Relaxed structures from a DFT study of COOH adsorbed on Rh(211) precovered with 1.7 acac per nm²

They can include metastable forms and reference structures, such as a clean host or a free molecule. Learned potentials proposed many of the starting structures, and made any amorphous part.

A slab (C16H22O8Rh120), relaxed in rev-vdW-DF2 with the first 60 atoms held:
166
Lattice="13.4753 0 0 -2.6951 13.2031 0 0 0 25" pbc="T T F"
Rh 6.738 0 6
Rh -0.27 1.32 6
Rh 6.199 2.641 6
Rh -0.808 3.961 6
Rh 5.66 5.281 6
Rh -1.347 6.601 6
Rh 5.121 7.922 6
Rh -1.887 9.242 6
Rh 4.582 10.562 6
Rh -2.426 11.883 6
Rh 2.156 0.44 6.778
Rh 8.624 1.76 6.778
Rh 1.617 3.081 6.778
Rh 8.085 4.401 6.778
Rh 1.078 5.721 6.778
Rh 7.546 7.042 6.778
Rh 0.539 8.362 6.778
Rh 7.007 9.682 6.778
Rh 0 11.002 6.778
Rh 6.468 12.323 6.778
Rh 11.05 0.88 7.556
Rh 4.043 2.2 7.556
Rh 10.511 3.521 7.556
Rh 3.504 4.841 7.556
Rh 9.972 6.161 7.556
Rh 2.965 7.482 7.556
Rh 9.433 8.802 7.556
Rh 2.426 10.122 7.556
Rh 8.894 11.443 7.556
Rh 1.887 12.763 7.556
Rh 0 0 8.334
Rh 6.468 1.32 8.334
Rh -0.539 2.641 8.334
Rh 5.929 3.961 8.334
Rh -1.078 5.281 8.334
Rh 5.39 6.601 8.334
Rh -1.617 7.922 8.334
Rh 4.851 9.242 8.334
Rh -2.156 10.562 8.334
Rh 4.312 11.883 8.334
Rh 8.894 0.44 9.112
Rh 1.887 1.76 9.112
Rh 8.355 3.081 9.112
Rh 1.347 4.401 9.112
Rh 7.816 5.721 9.112
Rh 0.808 7.042 9.112
Rh 7.277 8.362 9.112
Rh 0.27 9.682 9.112
Rh 6.738 11.002 9.112
Rh -0.269 12.323 9.112
Rh 4.312 0.88 9.89
Rh 10.78 2.2 9.89
Rh 3.773 3.521 9.89
Rh 10.241 4.841 9.89
Rh 3.234 6.161 9.89
Rh 9.702 7.482 9.89
Rh 2.695 8.802 9.89
Rh 9.163 10.122 9.89
Rh 2.156 11.443 9.89
Rh 8.624 12.763 9.89
Rh 6.182 2.636 10.642
Rh 12.115 6.598 10.645
Rh 5.099 7.918 10.649
Rh 11.569 9.24 10.646
Rh 4.028 13.196 10.646
Rh 13.185 1.313 10.653
Rh 12.638 3.958 10.655
Rh 5.638 5.281 10.653
Rh 4.552 10.559 10.661
Rh 11.027 11.882 10.657
Rh 2.137 0.44 11.395
Rh 8.613 1.749 11.412
Rh 1.579 3.076 11.403
Rh 8.069 4.394 11.392
Rh 1.054 5.712 11.409
Rh 7.525 7.041 11.39
Rh 0.527 8.365 11.401
Rh 6.978 9.681 11.398
Rh -0.02 10.996 11.402
Rh 6.44 12.323 11.429
Rh 11.047 0.875 12.202
Rh 4.031 2.217 12.197
Rh 10.513 3.534 12.239
Rh 3.511 4.805 12.213
Rh 9.977 6.169 12.183
Rh 2.965 7.488 12.182
Rh 9.43 8.809 12.208
Rh 8.9 11.434 12.239
Rh 1.893 12.761 12.184
Rh 2.434 10.126 12.275
Rh 0.017 0.007 13.034
Rh 6.485 1.331 12.982
Rh 12.927 2.64 13.025
Rh 5.944 3.961 13.002
Rh 12.384 5.29 13.034
Rh 5.397 6.599 13.032
Rh -1.588 7.939 12.993
Rh 4.847 9.231 13.029
Rh -2.146 10.565 13.014
Rh 4.305 11.883 13.025
Rh 1.857 1.769 13.69
Rh 8.349 3.099 13.68
Rh 1.316 4.392 13.701
Rh 7.789 5.724 13.669
Rh 0.776 7.044 13.695
Rh 7.247 8.356 13.687
Rh 0.282 9.695 13.71
Rh 6.718 10.96 13.686
Rh -0.294 12.322 13.684
Rh 8.866 0.452 13.761
Rh 4.296 0.891 14.413
Rh 3.15 6.158 14.433
Rh 9.722 7.479 14.44
Rh 10.775 2.198 14.457
Rh 3.788 3.517 14.491
Rh 10.183 4.863 14.501
Rh 2.679 8.765 14.497
Rh 9.145 10.088 14.481
Rh 2.104 11.477 14.539
Rh 8.555 12.741 14.489
O 8.33 0.206 15.808
H 6.949 3.322 16.173
H 6.181 1.102 16.262
C 5.116 1.362 16.313
C 3.14 6.768 16.295
H -0.87 9.247 16.302
H -1.77 10.797 16.281
O 10.851 1.801 16.418
C 4.857 2.8 16.441
O 9.753 5.38 16.415
H 11.513 7.202 16.444
C 10.505 7.63 16.422
O 2.056 12.21 16.438
C 4.221 0.236 16.503
C 11.332 0.575 16.51
H -0.064 1.099 16.516
H 5.855 4.711 16.464
H 7.29 6.439 16.547
C 9.425 6.665 16.503
O 2.962 8.003 16.49
C 10.446 9.07 16.517
C 6.334 12.642 16.528
C 7.789 12.591 16.499
O 3.661 3.324 16.603
O 9.352 9.768 16.556
C 6.058 3.664 16.724
C -1.726 9.794 16.727
H -0.509 12.808 16.722
H 8.222 11.726 17.01
C 12.721 0.463 17.089
H 2.459 1.347 17.084
H 3.444 5.03 17.053
C 8.079 6.967 17.103
H 7.869 8.043 17.104
H 10.386 12.629 17.083
C 2.877 0.336 17.167
H 5.859 10.678 17.19
O 3.324 5.985 17.347
H 4.529 11.861 17.396
C 5.614 11.719 17.467
H 6.29 3.607 17.803
H -1.556 9.899 17.814
H 12.703 0.835 18.128
H 8.07 6.591 18.141
H 2.994 0.082 18.236
H 5.963 11.863 18.502

A slab (C16H22O8Rh120), relaxed in rev-vdW-DF2 with the first 60 atoms held:
166
Lattice="13.4753 0 0 -2.6951 13.2031 0 0 0 25" pbc="T T F"
Rh 6.738 0 6
Rh -0.27 1.32 6
Rh 6.199 2.641 6
Rh -0.808 3.961 6
Rh 5.66 5.281 6
Rh -1.347 6.601 6
Rh 5.121 7.922 6
Rh -1.887 9.242 6
Rh 4.582 10.562 6
Rh -2.426 11.883 6
Rh 2.156 0.44 6.778
Rh 8.624 1.76 6.778
Rh 1.617 3.081 6.778
Rh 8.085 4.401 6.778
Rh 1.078 5.721 6.778
Rh 7.546 7.042 6.778
Rh 0.539 8.362 6.778
Rh 7.007 9.682 6.778
Rh 0 11.002 6.778
Rh 6.468 12.323 6.778
Rh 11.05 0.88 7.556
Rh 4.043 2.2 7.556
Rh 10.511 3.521 7.556
Rh 3.504 4.841 7.556
Rh 9.972 6.161 7.556
Rh 2.965 7.482 7.556
Rh 9.433 8.802 7.556
Rh 2.426 10.122 7.556
Rh 8.894 11.443 7.556
Rh 1.887 12.763 7.556
Rh 0 0 8.334
Rh 6.468 1.32 8.334
Rh -0.539 2.641 8.334
Rh 5.929 3.961 8.334
Rh -1.078 5.281 8.334
Rh 5.39 6.601 8.334
Rh -1.617 7.922 8.334
Rh 4.851 9.242 8.334
Rh -2.156 10.562 8.334
Rh 4.312 11.883 8.334
Rh 8.894 0.44 9.112
Rh 1.887 1.76 9.112
Rh 8.355 3.081 9.112
Rh 1.347 4.401 9.112
Rh 7.816 5.721 9.112
Rh 0.808 7.042 9.112
Rh 7.277 8.362 9.112
Rh 0.27 9.682 9.112
Rh 6.738 11.002 9.112
Rh -0.269 12.323 9.112
Rh 4.312 0.88 9.89
Rh 10.78 2.2 9.89
Rh 3.773 3.521 9.89
Rh 10.241 4.841 9.89
Rh 3.234 6.161 9.89
Rh 9.702 7.482 9.89
Rh 2.695 8.802 9.89
Rh 9.163 10.122 9.89
Rh 2.156 11.443 9.89
Rh 8.624 12.763 9.89
Rh 6.182 2.636 10.642
Rh 12.115 6.598 10.645
Rh 5.099 7.918 10.649
Rh 11.569 9.24 10.646
Rh 4.028 13.196 10.646
Rh 13.185 1.313 10.653
Rh 12.638 3.958 10.655
Rh 5.638 5.281 10.653
Rh 4.552 10.559 10.661
Rh 11.027 11.882 10.657
Rh 2.137 0.44 11.395
Rh 8.613 1.749 11.412
Rh 1.579 3.077 11.403
Rh 8.069 4.394 11.392
Rh 1.054 5.712 11.409
Rh 7.525 7.041 11.39
Rh 0.526 8.365 11.402
Rh 6.978 9.682 11.398
Rh -0.02 10.996 11.402
Rh 6.44 12.324 11.43
Rh 11.047 0.875 12.202
Rh 4.031 2.217 12.197
Rh 10.513 3.534 12.239
Rh 3.511 4.805 12.213
Rh 9.977 6.169 12.182
Rh 2.965 7.488 12.182
Rh 9.43 8.809 12.208
Rh 8.901 11.435 12.24
Rh 1.893 12.761 12.184
Rh 2.434 10.126 12.275
Rh 0.017 0.007 13.034
Rh 6.485 1.332 12.982
Rh 12.927 2.64 13.025
Rh 5.944 3.961 13.002
Rh 12.384 5.29 13.034
Rh 5.397 6.599 13.032
Rh -1.588 7.939 12.993
Rh 4.847 9.231 13.029
Rh -2.146 10.566 13.014
Rh 4.305 11.883 13.025
Rh 1.857 1.769 13.69
Rh 8.349 3.1 13.68
Rh 1.316 4.392 13.701
Rh 7.788 5.724 13.669
Rh 0.776 7.044 13.695
Rh 7.247 8.356 13.687
Rh 0.282 9.695 13.71
Rh 6.718 10.96 13.686
Rh -0.294 12.322 13.684
Rh 8.865 0.452 13.761
Rh 4.296 0.891 14.412
Rh 3.15 6.158 14.433
Rh 9.722 7.479 14.439
Rh 10.775 2.198 14.457
Rh 3.788 3.517 14.491
Rh 10.183 4.863 14.502
Rh 2.679 8.765 14.497
Rh 9.146 10.088 14.481
Rh 2.104 11.478 14.54
Rh 8.554 12.742 14.489
O 8.328 0.205 15.807
H 6.947 3.328 16.172
H 6.181 1.106 16.261
C 5.116 1.365 16.312
C 3.137 6.768 16.295
H -0.874 9.257 16.283
H -1.776 10.806 16.291
O 10.85 1.801 16.418
C 4.855 2.802 16.44
O 9.757 5.381 16.416
H 11.514 7.206 16.441
C 10.505 7.633 16.42
O 2.059 12.213 16.438
C 4.222 0.237 16.503
C 11.331 0.575 16.51
H -0.065 1.098 16.516
H 5.851 4.715 16.464
H 7.292 6.437 16.547
C 9.427 6.666 16.503
O 2.958 8.002 16.491
C 10.444 9.073 16.515
C 6.332 12.644 16.53
C 7.787 12.591 16.498
O 3.659 3.326 16.603
O 9.349 9.769 16.558
C 6.056 3.668 16.723
C -1.727 9.797 16.723
H -0.507 12.809 16.72
H 8.219 11.726 17.01
C 12.719 0.463 17.089
H 2.46 1.347 17.084
H 3.441 5.029 17.053
C 8.08 6.966 17.103
H 7.869 8.042 17.104
H 10.384 12.629 17.085
C 2.877 0.337 17.167
H 5.821 10.682 17.162
O 3.319 5.984 17.347
H 4.528 11.891 17.425
C 5.612 11.723 17.47
H 6.288 3.61 17.803
H -1.548 9.888 17.809
H 12.701 0.836 18.128
H 8.072 6.59 18.141
H 2.995 0.082 18.235
H 5.988 11.832 18.498

A slab (C16H22O8Rh120), relaxed in rev-vdW-DF2 with the first 60 atoms held:
166
Lattice="13.4753 0 0 -2.6951 13.2031 0 0 0 25" pbc="T T F"
Rh 6.738 0 6
Rh -0.27 1.32 6
Rh 6.199 2.641 6
Rh -0.808 3.961 6
Rh 5.66 5.281 6
Rh -1.347 6.601 6
Rh 5.121 7.922 6
Rh -1.887 9.242 6
Rh 4.582 10.562 6
Rh -2.426 11.883 6
Rh 2.156 0.44 6.778
Rh 8.624 1.76 6.778
Rh 1.617 3.081 6.778
Rh 8.085 4.401 6.778
Rh 1.078 5.721 6.778
Rh 7.546 7.042 6.778
Rh 0.539 8.362 6.778
Rh 7.007 9.682 6.778
Rh 0 11.002 6.778
Rh 6.468 12.323 6.778
Rh 11.05 0.88 7.556
Rh 4.043 2.2 7.556
Rh 10.511 3.521 7.556
Rh 3.504 4.841 7.556
Rh 9.972 6.161 7.556
Rh 2.965 7.482 7.556
Rh 9.433 8.802 7.556
Rh 2.426 10.122 7.556
Rh 8.894 11.443 7.556
Rh 1.887 12.763 7.556
Rh 0 0 8.334
Rh 6.468 1.32 8.334
Rh -0.539 2.641 8.334
Rh 5.929 3.961 8.334
Rh -1.078 5.281 8.334
Rh 5.39 6.601 8.334
Rh -1.617 7.922 8.334
Rh 4.851 9.242 8.334
Rh -2.156 10.562 8.334
Rh 4.312 11.883 8.334
Rh 8.894 0.44 9.112
Rh 1.887 1.76 9.112
Rh 8.355 3.081 9.112
Rh 1.347 4.401 9.112
Rh 7.816 5.721 9.112
Rh 0.808 7.042 9.112
Rh 7.277 8.362 9.112
Rh 0.27 9.682 9.112
Rh 6.738 11.002 9.112
Rh -0.269 12.323 9.112
Rh 4.312 0.88 9.89
Rh 10.78 2.2 9.89
Rh 3.773 3.521 9.89
Rh 10.241 4.841 9.89
Rh 3.234 6.161 9.89
Rh 9.702 7.482 9.89
Rh 2.695 8.802 9.89
Rh 9.163 10.122 9.89
Rh 2.156 11.443 9.89
Rh 8.624 12.763 9.89
Rh 13.192 1.315 10.644
Rh 12.648 3.957 10.645
Rh 5.107 7.916 10.646
Rh 11.568 9.238 10.65
Rh 4.561 10.559 10.647
Rh 6.711 0.001 10.655
Rh 6.181 2.637 10.655
Rh 5.633 5.277 10.655
Rh 12.098 6.596 10.656
Rh 11.03 11.878 10.655
Rh 2.132 0.442 11.427
Rh 8.606 1.759 11.394
Rh 1.607 3.068 11.415
Rh 8.059 4.4 11.408
Rh 1.057 5.712 11.395
Rh 7.519 7.03 11.412
Rh 0.512 8.359 11.393
Rh 6.998 9.682 11.397
Rh -0.023 11.002 11.393
Rh 6.437 12.317 11.397
Rh 11.054 0.883 12.181
Rh 4.043 2.195 12.202
Rh 10.506 3.527 12.212
Rh 3.507 4.852 12.237
Rh 2.969 7.487 12.182
Rh 9.438 8.79 12.184
Rh 2.423 10.126 12.209
Rh 8.895 11.477 12.208
Rh 1.893 12.753 12.241
Rh 9.97 6.157 12.278
Rh 13.473 -0.001 13.015
Rh 6.488 1.329 13.036
Rh -0.518 2.652 12.985
Rh 5.93 3.967 13.028
Rh -1.069 5.277 13.012
Rh 5.376 6.601 13.038
Rh -1.609 7.922 13.033
Rh 4.886 9.252 12.995
Rh 11.314 10.556 13.027
Rh 4.312 11.887 13.011
Rh 8.871 0.434 13.68
Rh 8.332 3.076 13.693
Rh 1.341 4.416 13.683
Rh 7.801 5.719 13.713
Rh 0.782 7.042 13.67
Rh 7.249 8.349 13.696
Rh 0.238 9.676 13.686
Rh 6.73 11.015 13.693
Rh -0.292 12.281 13.683
Rh 1.866 1.767 13.765
Rh 10.795 2.168 14.441
Rh 2.711 8.794 14.438
Rh 9.095 10.09 14.439
Rh 4.26 0.858 14.484
Rh 3.771 3.519 14.453
Rh 10.233 4.795 14.503
Rh 3.175 6.178 14.5
Rh 9.667 7.495 14.492
Rh 2.134 11.405 14.483
Rh 8.596 12.757 14.48
O 1.367 1.498 15.828
H -0.007 4.405 16.137
H 12.716 2.129 16.326
C 9.353 9.509 16.287
H 5.524 10.591 16.268
H 4.602 12.127 16.286
C 11.655 2.406 16.372
O 3.855 3.148 16.419
O 2.734 6.679 16.413
C 3.452 8.938 16.435
O 11.241 0.061 16.464
C 2.089 0.741 16.536
C 3.543 0.731 16.512
C 10.735 1.303 16.53
C 4.364 1.935 16.509
H 6.435 2.496 16.471
C 11.4 3.837 16.499
H 0.255 7.675 16.523
C 2.385 7.959 16.499
O 9.671 8.31 16.497
H 4.465 8.524 16.469
C 3.371 10.378 16.514
O 10.221 4.374 16.561
H -1.113 5.758 16.573
O 2.267 11.061 16.561
H 8.676 0.734 16.692
C 4.668 11.119 16.718
C -0.87 4.705 16.756
H 0.785 9.308 17.05
H 8.969 11.21 17.046
H 1.303 13.078 17.02
H 6.144 0.826 17.064
C 5.765 1.856 17.063
H 9 2.453 17.113
C 1.023 8.238 17.074
H -1.04 11.953 17.141
C 9.382 1.427 17.171
O 9.233 10.311 17.354
H -2.385 13.107 17.404
C -1.297 12.98 17.457
H -0.57 4.585 17.813
H 4.852 11.21 17.803
H 5.758 2.24 18.098
H 1.011 7.886 18.121
H 9.473 1.135 18.233
H -0.937 13.094 18.491
